Simulation summary

HSE predicts that chalcopyrite CuInTe2 (110) on cubic InAs (110) (remark: this method missed its lab check) has a ΔEc (film relative to the substrate) of 0.82 eV.